With HSE06-D3(BJ)//r²SCAN+rVV10, we obtain for MoOF4 adsorbed on a full inhibitor layer of acetylacetone (enol) (bound by Hacac + NH2* → C5H7O2* + NH3; 3.4 per nm²), less one molecule per cell, on amorphous Si3N4 with 4.3 NH2 and 4.3 NH per nm² (1.16 nm² cell) (remark: not checked against measurements; one patch of a glass that a learned potential made; the slab has a lower form) a molecular E_ads, negative for exothermic adsorption of -1.14 eV. With optB88-vdW//r²SCAN+rVV10, we obtain for dimethylbis(methylcyclopentadienyl)hafnium adsorbed on amorphous SiO2 with 4.1 OH per nm² (1.45 nm² cell) (remark: not checked against measurements; one patch of a glass that a learned potential made; the slab has a lower form) a molecular E_ads, negative for exothermic adsorption of -1.30 eV. Calculations on HfCl4 adsorbed on a full inhibitor layer of methanethiol (bound by MeSH → CH3S* + ½ H2; 8.1 per nm²), less one molecule per cell, on bare W(110) (1.48 nm² cell) with rev-vdW-DF2//r²SCAN+rVV10 (remark: not checked against measurements; the reference layer relaxed to a lower form) yield a molecular E_ads, negative for exothermic adsorption of -0.36 eV.